DFT results

Crystal & Symmetry & Functional & Wavenumber of the lowest-lying optical phonon at the Brillouin zone centre (negative if imaginary) [cm-1] \\
\hline
MgCdSeTe & R3m & PBEsol & 38.33 \\
CaScNi$_{2}$As$_{2}$ & P$\bar{3}$m1 & PET-OMat-S (machine-learned potential) & -39.80 \\